Calculated properties

Within r2SCAN meta-GGA, Ta2Si2C5 in No. 164 is found to have a rigidity modulus of 155 GPa and an E-modulus of 388 GPa.
SnMoAs22Te12Se24 in No. 1 was studied in r2SCAN+rVV10, where its compression modulus equals 27 GPa.
Within vdW-DF-cx, Rb2La2S3 in R-3m is found to have a formation energy per atom of -1.75 eV per atom.
Within r2SCAN meta-GGA, CeSi in No. 62 is found to have an E_hull (compound itself excluded from the hull) of 11 meV/atom and a density of states at the Fermi level of 1.15 per eV per atom.
Within r2SCAN+rVV10, AgCdBeBS4 in No. 82 is found to have an average volume per atom of 17.3 Å³/atom.
HfZrIr2 in Cmcm was studied in r2SCAN meta-GGA, where its average volume per atom equals 18.1 Å³/atom.
AuSi7(P2O7)8 in No. 2 was studied in a learned potential, harmonic, on a structure that the potential relaxed and DFT didn't, where its MLIP-predicted lowest ω_opt(Γ) (< 0 if imaginary) equals 40 1/cm, its highest Γ-point phonon frequency without LO-TO splitting (machine-learning potential) equals 1326 1/cm, its lowest phonon frequency at cell-doubling wavevectors from a machine-learning potential (negative if imaginary) equals 20 1/cm, its MLIP minimum phonon frequency ω_min (negative if imaginary, otherwise 0) equals 0 1/cm, its upper limit of the phonon spectrum predicted by an ML potential equals 1326 1/cm and its average phonon frequency from a machine-learning interatomic potential equals 588 1/cm.
Within r2SCAN meta-GGA, the (110) facet of Ni2Pt7Zn7Ga2 in No. 65 (spin polarization neglected) is found to have a γ_surf of 1.70 J/m^2.
The (101) surface of Ti5Ge4 in Pnma was studied in DFT (PBEsol), where its γ_surf equals 1.85 J/m^2.
The (44-1) facet of Lu2NiSi6 in No. 12 (spin polarization neglected) was studied in r2SCAN meta-GGA, where its γ_surf equals 1.60 J/m^2.
Ta3Be2Si in No. 70 was studied in r2SCAN meta-GGA, where its compression modulus equals 211 GPa.
Li2ZrSnS4 in No. 13 was studied in r2SCAN+D3, where its rigidity modulus equals 27 GPa and its E-modulus equals 67 GPa.
Within HSE06 hybrid DFT, Al5Cr2V5O18 in No. 147 is found to have a formation energy per atom of -2.84 eV per atom.
Within HSE06 hybrid DFT, Bi3Ga4S4 in No. 149 is found to have a calculated E_g^dir of 0.23 eV and a calculated band-gap energy (incl. SOC) of 0.00 eV.
Within HSE06 hybrid DFT, LaYAl2O6 in No. 26 is found to have a calculated band gap E_g of 6.36 eV.
Ac2O3 in No. 164 was studied in r2SCAN meta-GGA, where its formation energy per atom equals -3.60 eV per atom.
Within r2SCAN meta-GGA, Zr3SbO8 in No. 1 is found to have an average volume per atom of 12.6 Å³/atom.
Within r2SCAN meta-GGA, CsNaCa6Si2As2 in No. 10 is found to have a magnetic moment of 0.00 μ_B/atom.
The (110) facet of Mn3Os4Si in No. 229 (slab: large) was studied in r2SCAN meta-GGA, where its DFT-r2SCAN adsorption energy of atomic nitrogen equals -1.28 eV, its DFT-r2SCAN adsorption energy of atomic oxygen equals -0.89 eV and its r²SCAN adsorption energy difference ΔE_N* − ΔE_O* equals -0.39 eV.
MgInO(PO4) in Pnnm was studied in r2SCAN+rVV10, where its compression modulus equals 84 GPa.
The (0001) facet of Ca2Y3Ge3 in No. 193 was studied in DFT (PBEsol), where its γ_surf equals 0.87 J/m^2.
In2Nb6P3S6 in No. 189 was studied in r2SCAN meta-GGA, where its average volume per atom equals 19.4 Å³/atom.
Hf2Zr2TiC3N2 in No. 12 was studied in DFT (PBEsol), where its magnetic moment equals 0.00 μ_B/atom.
Within the study of adsorption in HSE06+D4 (starting from r2SCAN's structures), the (0001) surface of Na2Mg3W5N10 in R3m (remark: on one of two sides that nearly tie) is found to have a ΔE_H* (HSE06+D4) of -1.71 eV and a HSE06+D4 adsorption energy difference (H minus Cl) of -0.18 eV.